Computed values

* beta-Si<sub>3</sub>N<sub>4</sub> in P6<sub>3</sub>/m, hexagonal, Si-site Ga (GaSi), charge -1, no free-carrier scattering, 1e20 defects/cm³, averaged over directions: r2SCAN + T-matrix and Boltzmann transport (remark: this method missed its lab check on dopants that give free carriers; this method makes the pure crystal's conductivity far too high) phonon thermal conductivity at room temperature with the defect's mass mismatch but unchanged force constants 127 W/m·K
* β-Ga2O3 in C2/m, Zr on Ga's site, octahedral Ga site, charge +1, no free-carrier scattering, averaged over directions: r2SCAN + T-matrix and Boltzmann transport (remark: this method missed its lab check on dopants that give free carriers; the defect's scattering is probably a little low) lattice thermal conductivity at room temperature for a defect concentration of 1 × 10¹⁷ cm⁻³ 18.7 W/m·K, phononic thermal conductivity at room temperature with 1 × 10¹⁸ defects per cubic centimeter 18.7 W/m·K, 300 K lattice thermal conductivity at a defect density of 1E19 cm-3 18.3 W/m·K, phononic thermal conductivity at room temperature with 1 × 10²⁰ defects per cubic centimeter 16.1 W/m·K, lattice thermal conductivity κ<sub>L</sub> (300 K, 1e21 defects/cm³) 10.2 W/m·K